With r²SCAN+rVV10, we obtain for CsRbCdBr4 in Ama2 an electron effective mass of 0.48 m_e.

With r2SCAN, we obtain for CoPtGe in P2_1/m a states at the Fermi level of 0.46 per eV per atom.

With r2SCAN, we obtain for Sc4SbN2S in P-6m2 a field gradient Vzz (Sb) of -29.0 ×10²¹ V/m², a field gradient's asymmetry (Sb) of 0.00, a quadrupole coupling size (Sb) of 381 MHz, a highest NQR line (Sb) of 114 MHz, a field gradient Vzz (N) of 0.09 ×10²¹ V/m² and a field gradient's asymmetry (N) of 0.00.

Calculations on sodium ferrate(IV) (Na4FeO4) in P-1 with r2SCAN yield an electron effective mass of 9.30 m_e.

With r2SCAN, we obtain for Mn2NiGe in F-43m a colour CIELAB (L*) of 72, a colour CIELAB (a*) of 2, a colour CIELAB (b*) of -4 and a colour CIELAB (C*) of 5.

Calculations on C10H11Cl2NO2 in Pc with r²SCAN+rVV10 yield a distance to the next valence band of 0.00 eV.

Calculations on Rb3Mn2Br4Cl3 in Immm with r²SCAN+U+rVV10 yield a magnetic moment of 0.00 μB/atom.

With r²SCAN+U+rVV10, we obtain for K2WOCl5 in I4mm a nearest neighbours (W–O) of 1.71 Å, a nearest neighbours (W–Cl) of 2.40 Å and a nearest neighbours (K–Cl) of 3.36 Å.

Calculations on Mg6PdO8 in Fm-3m with HSE06 yield a calculated band gap of 3.96 eV.

With r²SCAN+rVV10, we obtain for SrLaAgSe3 in Pnma a band centre from the valence band top (filled shells, Se 4p) of -1.98 eV.

Calculations on C15H8ClNO2 in P-1 with r²SCAN+rVV10 yield an elastic constant (C44) of 9.7 GPa, an elastic constant (C55) of 12.8 GPa, an elastic constant (C66) of 7.0 GPa, an elastic constant (C14) of -3.0 GPa, an elastic constant (C15) of 1.1 GPa and an elastic constant (C16) of -3.3 GPa.

With r²SCAN+rVV10, we obtain for Tl8HgO4 in C2/m a states at the Fermi level per eV per atom of its element (Tl 6s) of 0.003, a states at the Fermi level per eV per atom of its element (Tl 6p) of 0.003, a states at the Fermi level per eV per atom of its element (Hg 5d) of 0.00 and a states at the Fermi level per eV per atom of its element (O 2p) of 0.007.